{"formula": "Ag3 Ga1", "sg": "Pm-3m, No. 221", "xc": "DFT-PBEsol", "second-order elastic constant C44 [GPa]": 45.93, "Poisson's ratio (Voigt–Reuss–Hill average)": 0.388, "longitudinal acoustic velocity (polycrystalline average) [km/s]": 3.834, "isotropic aggregate VS [km/s]": 1.643, "Debye temperature ΘD from the average sound velocity [K]": 217.6}
{"formula": "Al2 In3 P1 Sb4", "sg": "R3m, No. 160", "xc": "DFT-PBEsol", "second-order elastic constant C44 [GPa]": 21.61, "Poisson's ratio (Voigt–Reuss–Hill average)": 0.293, "Vickers hardness HV from an empirical formula [GPa]": 3.639, "longitudinal acoustic velocity (polycrystalline average) [km/s]": 4.056, "isotropic aggregate VS [km/s]": 2.195, "Debye temperature ΘD from the average sound velocity [K]": 233.6}
{"formula": "MgPtIn", "sg": "F-43m", "xc": "hybrid DFT (HSE06)", "second-order elastic constant C44 [GPa]": 20.48, "Poisson's ratio (Voigt–Reuss–Hill average)": 0.386, "longitudinal acoustic velocity (polycrystalline average) [km/s]": 3.687, "isotropic aggregate VS [km/s]": 1.591, "Debye temperature ΘD from the average sound velocity [K]": 193.5}
{"formula": "Cd5 Mg1 S1 Te5", "sg": "P3m1, No. 156", "xc": "PET-OMat-S (machine-learned potential)", "second-order elastic constant C44 [GPa]": 11.48, "Poisson's ratio (Voigt–Reuss–Hill average)": 0.339, "longitudinal acoustic velocity (polycrystalline average) [km/s]": 3.262, "isotropic aggregate VS [km/s]": 1.608, "Debye temperature ΘD from the average sound velocity [K]": 165.5}
{"formula": "Ge1 Mg1 Se3", "sg": "R-3, No. 148", "xc": "MACE-MPA-0 (machine-learned potential)", "second-order elastic constant C44 [GPa]": 9.81, "Poisson's ratio (Voigt–Reuss–Hill average)": 0.383, "longitudinal acoustic velocity (polycrystalline average) [km/s]": 3.785, "isotropic aggregate VS [km/s]": 1.646, "Debye temperature ΘD from the average sound velocity [K]": 193.8}
{"formula": "Ag1 Cu6 Ge1", "sg": "P-6m2, No. 187", "xc": "MACE-MPA-0 (machine-learned potential)", "second-order elastic constant C44 [GPa]": 30.35, "Poisson's ratio (Voigt–Reuss–Hill average)": 0.367, "longitudinal acoustic velocity (polycrystalline average) [km/s]": 4.351, "isotropic aggregate VS [km/s]": 1.993, "Debye temperature ΘD from the average sound velocity [K]": 282.8}
{"formula": "Al1 In1 Sc1 Y1", "sg": "F-43m, No. 216", "xc": "DFT-PBEsol", "second-order elastic constant C44 [GPa]": 62.30, "direction-averaged Drude plasma frequency [eV]": 3.260, "directionally averaged resistivity–mean free path product [10⁻¹⁶ Ω m²]": 24.24, "Poisson's ratio (Voigt–Reuss–Hill average)": 0.331}
{"formula": "Br4 Pb1 Sr1", "sg": "P4/mmm, No. 123", "xc": "PET-OMAD-S (machine-learned potential)", "second-order elastic constant C44 [GPa]": 6.97, "highest Gamma-point phonon wavenumber of the calculated cell [cm^-1]": 127.9, "Poisson's ratio (Voigt–Reuss–Hill average)": 0.343, "longitudinal acoustic velocity (polycrystalline average) [km/s]": 3.040, "isotropic aggregate VS [km/s]": 1.485, "Debye temperature ΘD from the average sound velocity [K]": 156.1}
{"formula": "Ge1 N2 Nb4 Si1", "sg": "P-6m2, No. 187", "xc": "PET-OMAD-S (machine-learned potential)", "second-order elastic constant C44 [GPa]": 153.2, "Poisson's ratio (Voigt–Reuss–Hill average)": 0.320, "longitudinal acoustic velocity (polycrystalline average) [km/s]": 6.327, "isotropic aggregate VS [km/s]": 3.258, "Debye temperature ΘD from the average sound velocity [K]": 455.1}
{"formula": "In1 Ir1 Ru1 Ti1", "sg": "F-43m, No. 216", "xc": "DFT-PBEsol", "second-order elastic constant C44 [GPa]": 115.4, "Poisson's ratio (Voigt–Reuss–Hill average)": 0.304, "longitudinal acoustic velocity (polycrystalline average) [km/s]": 5.414, "isotropic aggregate VS [km/s]": 2.875, "Debye temperature ΘD from the average sound velocity [K]": 385.8}
{"formula": "Mg6RuIn2", "sg": "P-62m", "xc": "MACE-MPA-0 (machine-learned potential)", "second-order elastic constant C44 [GPa]": 14.37, "Poisson's ratio (Voigt–Reuss–Hill average)": 0.302, "longitudinal acoustic velocity (polycrystalline average) [km/s]": 4.171, "isotropic aggregate VS [km/s]": 2.219, "Debye temperature ΘD from the average sound velocity [K]": 266.9}
{"formula": "Hg1 Mg3 Te6 Zn2", "sg": "P3m1, No. 156", "xc": "PET-OMat-S+D3(BJ) (machine-learned potential)", "second-order elastic constant C44 [GPa]": 10.47, "Poisson's ratio (Voigt–Reuss–Hill average)": 0.356, "longitudinal acoustic velocity (polycrystalline average) [km/s]": 3.353, "isotropic aggregate VS [km/s]": 1.587, "Debye temperature ΘD from the average sound velocity [K]": 167.9}